Simulation summary

## Ti<sub>2</sub>Ni<sub>2</sub>CuAl<sub>5</sub> (100) in P4/mbm, #127, 13.0 Å film
HSE12 results
remark: doubtful: it includes the strain energy of another functional's geometry
surface energy per unit area: 2.07 J m-2

## ScRhAu<sub>2</sub> (100) in I4/mmm, #139, 9.7 Å film
r²SCAN results
surface energy per unit area: 1.76 J m-2

## TaPt (101) in P4/mmm, #123, 18.4 Å film
GGA-PBEsol results
surface energy per unit area: 2.50 J m-2

## V<sub>2</sub>MoB<sub>4</sub> (100) in Immm, #71, 4.5 Å film
HSE12s results
remark: doubtful: it includes the strain energy of another functional's geometry
surface energy per unit area: 3.78 J m-2

## Ti<sub>3</sub>MoAl<sub>2</sub> (10-10) in P-3m1, #164, 15.4 Å film
HSE results
remark: doubtful: it includes the strain energy of another functional's geometry
surface energy per unit area: 2.52 J m-2

## Ti<sub>2</sub>Rh (001) in I4/mmm, #139, 14.5 Å film
GGA-PBEsol results
surface energy per unit area: 2.83 J m-2

## Y3CBi in P4/mbm, (100) surface, 6.9 Å film
r²SCAN results
surface energy per unit area: 0.99 J m-2

## V<sub>3</sub>Ru<sub>5</sub> (100) in Pbam, #55, 5.2 Å film
r²SCAN results
surface energy per unit area: 3.14 J m-2

## CeRhPb (10-10) in P-62m, #189, 13.1 Å film
PET-OMat-S (machine-learned potential) results
surface energy per unit area: 0.82 J m-2

## L12 Ni<sub>3</sub>In (311), 4.4 Å film
GGA-PBEsol results
surface energy per unit area: 1.74 J m-2

## Co<sub>2</sub>Pd<sub>3</sub>Ni<sub>4</sub> (001) in C2/m, #12, 16.5 Å film
PET-OMat-S (machine-learned potential) results
surface energy per unit area: 1.94 J m-2

## Sr<sub>2</sub>Pt<sub>2</sub>In (100) in C2/c, #15, 14.9 Å film
GGA-PBEsol results
surface energy per unit area: 0.91 J m-2

## Mg<sub>5</sub>ZnO<sub>6</sub> (110) in P-4m2, #115, 11.9 Å film
LDA results
remark: doubtful: it includes the strain energy of another functional's geometry
surface energy per unit area: 1.21 J m-2

## Ba2CuGe2O7 in P-421m, (100) surface, 8.5 Å film
GGA-PBEsol results
surface energy per unit area: 1.38 J m-2

## ramsdellite titanium(IV) oxide (100) in Pnma, #62, 4.7 Å film
r²SCAN results
surface energy per unit area: 0.65 J m-2
experiment: TiO2 (rutile, P42/mnm): mean surface energy 2.2 J/m² (calorimetry)

## In2Ga3N3As2 in Cm, (010) surface, 7.2 Å film
PET-OMAD-S (machine-learned potential) results
surface energy per unit area: 0.67 J m-2

## Pt<sub>8</sub>Sn (001) in I4/mmm, #139, 4.0 Å film
r²SCAN results
surface energy per unit area: 1.82 J m-2

## CoPt3 in Pmmm, (110) surface, 8.8 Å film
r²SCAN results
surface energy per unit area: 1.68 J m-2

## Zr<sub>2</sub>AgAl<sub>2</sub> (100) in P4/mbm, #127, 9.9 Å film
vdW-DF3-opt2 results
remark: doubtful: it includes the strain energy of another functional's geometry
surface energy per unit area: 1.98 J m-2

## CsTlTe (11-20) in P3m1, #156, 7.5 Å film
PET-MAD-S 1.6 (machine-learned potential) results
surface energy per unit area: 0.18 J m-2

## MgZrAl in P-62m, (10-10) surface, 13.6 Å film
PET-OMat-S (machine-learned potential) results
surface energy per unit area: 1.40 J m-2

## Ga<sub>5</sub>NP<sub>4</sub> (100) in Imm2, #44, 7.4 Å film
PET-OMAD-S (machine-learned potential) results
surface energy per unit area: 0.80 J m-2

## In6Sn7 in R-3m, (0001) surface, 10.1 Å film
GGA-PBEsol results
surface energy per unit area: 0.48 J m-2

## Hf<sub>3</sub>Mn<sub>2</sub>Pd (110) in P4/mmm, #123, 4.5 Å film
HSEsol results
remark: doubtful: it includes the strain energy of another functional's geometry
surface energy per unit area: 1.46 J m-2

## Hf<sub>3</sub>CSb (100) in Cmcm, #63, 5.2 Å film
GGA-PBEsol results
surface energy per unit area: 2.31 J m-2

## CaCu2GeSe4 in I-42m, (100) surface, 15.2 Å film
HSE results
surface energy per unit area: 0.59 J m-2

## In2AlNP2 in Imm2, (010) surface, 7.9 Å film
LDA results
remark: doubtful: it includes the strain energy of another functional's geometry
surface energy per unit area: 0.95 J m-2

## Pt<sub>2</sub>NiAl<sub>4</sub> (10-10) in R-3m, #166, 4.8 Å film
SevenNet-0 (machine-learned potential) results
surface energy per unit area: 1.40 J m-2

## VMoRu (001) in P4/nmm, #129, 9.2 Å film
MACE-MPA-0 (machine-learned potential) results
surface energy per unit area: 2.07 J m-2

## MoIr<sub>2</sub> (101) in I4<sub>1</sub>/amd, #141, 7.6 Å film
SevenNet-l3i5 (machine-learned potential) results
surface energy per unit area: 2.95 J m-2

## BaZn2Bi2 in P-3m1, (10-11) surface, 10.8 Å film
r²SCAN results
surface energy per unit area: 0.25 J m-2

## Sc4RhPd2Ga in R-3m, (10-10) surface, 6.7 Å film
HISS results
remark: doubtful: it includes the strain energy of another functional's geometry
surface energy per unit area: 1.58 J m-2